[rev-vdW-DF2] monoclinic Al3TaZr5C3 [Cm, #8] (remark: doubtful: it includes the strain energy of another functional's geometry): enthalpy of formation = -0.69 eV atom⁻¹
[OFR2] rhombohedral W4Ta [R-3m, #166]: enthalpy of formation = -0.08 eV atom⁻¹